Calculated properties

amorphous In-Zn oxide (In:Zn = 2:1), O atom (of those within 4 Å) whose 1s level changes most at an O vacancy holding two H (charge 0)
functional: r2SCAN ΔSCF
remark: not checked against measurements; a learned potential made the glass; some sites aren't minima in HSE06; some sites include a lasting rearrangement of the glass
O 1s BE shift vs. the defect-free film's O mean (average of 8 sites): -0.26 eV
E$_{b}$(O 1s, lowest of 8 sites) − E$_{b}$(O 1s, defect-free film mean): -0.85 eV
highest O 1s core-level shift among 8 sites, relative to the mean O 1s binding energy of the defect-free film: 0.31 eV
intersite spread in the chemical shift of the O 1s photoelectron binding energy (1σ, 8 sites): 0.37 eV

HfO$_{2}$/Si(001), O atom (bonded to 4 Hf at 2.16 to 2.22 Å; 4.1 Å from the defect's centre; 3.5 Å into the amorphous HfO2 from the interface) at an O vacancy (charge 0; 1.0 Å into the amorphous HfO2 from the interface) in a stack
functional: PBEsol ΔSCF on HSE06 geometries
remark: atoms' shifts narrowly missed their lab check; one small model of the interface
O 1s chemical shift relative to the same atom in the absence of the defect: 0.04 eV
initial-state contribution to the O 1s core-level shift relative to the same atom without the defect: 0.15 eV
contribution of final-state screening to the oxygen 1s XPS shift compared with the same atom without the defect: -0.11 eV

amorphous In-Ga-Zn oxide (In:Ga:Zn = 4:1:1), O atom (neighbours Zn at 2.05 Å (which has 4 O), In at 2.15 Å (5 O), In at 2.16 Å (6 O), In at 2.41 Å (6 O); 2.56 Å from the defect) at an O vacancy (charge +2; the missing O was bonded to 3 In and 2 Zn; nearest metals In at 2.3 Å, Zn at 2.5 Å, In at 2.5 Å, Zn at 2.5 Å and In at 2.6 Å)
functional: LAK ΔSCF on r2SCAN geometries
remark: not checked against measurements; a learned potential made the glass; includes a lasting rearrangement of the glass; without the cell's charged background, about 0.2 eV higher per unit of positive charge
O 1s chemical shift in binding energy, referenced to the average of all O sites in the defect-free film: 0.10 eV

amorphous Ga-Zn oxide (Ga:Zn = 5:1), O atom (neighbours Ga at 1.80 Å (which has 4 O), Ga at 1.86 Å (6 O), Ga at 2.33 Å (5 O); 3.69 Å from the defect) at an O vacancy (charge 0; the missing O was bonded to 3 Ga; nearest metals Ga at 1.3 Å, Ga at 1.4 Å, Ga at 3.0 Å, Ga at 3.2 Å and Ga at 3.5 Å)
functional: r2SCAN ΔSCF
remark: not checked against measurements; a learned potential made the glass; includes a lasting rearrangement of the glass
O 1s chemical shift in binding energy, referenced to the average of all O sites in the defect-free film: -1.10 eV

clean anatase TiO$_{2}$(101), O atom (bonded to H and C; donating an H bond to O) of intact adsorbed hexafluoroacetylacetone (enol), adsorbate coverage of 0.86 per nm²
functional: r2SCAN ΔSCF on r2SCAN+rVV10 geometries
remark: not checked against measurements; at best metastable, as a reacted form is lower
O 1s core-level shift (CLS) vs. O bonded to H and C in gas-phase Hhfac: -2.13 eV
initial-state part of the O 1s shift (relative to O bonded to H and C in gaseous Hhfac): -1.17 eV
final-state (screening) part of the O 1s shift (relative to O bonded to H and C in gaseous Hhfac): -0.96 eV

amorphous InGaZnO_x (In/Ga/Zn molar ratio 2/1/1), O atom (of a hydroxyl; neighbours Zn at 2.08 Å (which has 4 O), In at 2.17 Å (6 O), Zn at 2.21 Å (6 O); H at 0.972 Å; 0.97 Å from the defect) at interstitial H (charge +1; as a hydroxyl; nearest metals Zn at 2.5 Å, In at 2.6 Å, Zn at 2.7 Å, Ga at 2.9 Å and Zn at 2.9 Å)
functional: HSE06 ΔSCF on r2SCAN geometries
remark: a learned potential made the glass; includes a lasting rearrangement of the glass; without the cell's charged background, about 0.2 eV higher per unit of positive charge
O 1s chemical shift in binding energy, referenced to the average of all O sites in the defect-free film: 1.83 eV

gallium zinc oxide (amorphous, 1 Ga per 2 Zn), O atom (of a hydroxyl; neighbours Ga at 1.89 Å (which has 4 O), Zn at 2.03 Å (4 O); H at 0.999 Å; 1.0 Å from the defect) at interstitial H (charge +1; as a hydroxyl; nearest metals Ga at 2.4 Å, Zn at 2.4 Å, Zn at 2.5 Å, Zn at 2.9 Å and Zn at 3.0 Å)
functional: r2SCAN ΔSCF
remark: a learned potential made the glass; includes a lasting rearrangement of the glass; without the cell's charged background, about 0.2 eV higher per unit of positive charge
O 1s chemical shift in binding energy, referenced to the average of all O sites in the defect-free film: 1.19 eV

amorphous InGaZnO_x (In/Ga/Zn molar ratio 1/2/1), O atom (neighbours Ga at 1.91 Å (which has 5 O), Ga at 1.97 Å (5 O), Ga at 1.97 Å (6 O); 2.43 Å from the defect) at interstitial H (charge -1; as H on metal; nearest metals Zn at 1.6 Å, Ga at 1.8 Å, Ga at 2.6 Å, Ga at 3.2 Å and In at 3.2 Å)
functional: r2SCAN ΔSCF
remark: not checked against measurements; a learned potential made the glass; usually not the lowest form at this charge; includes a lasting rearrangement of the glass; without the cell's charged background, about 0.2 eV higher per unit of positive charge
O 1s chemical shift in binding energy, referenced to the average of all O sites in the defect-free film: -0.49 eV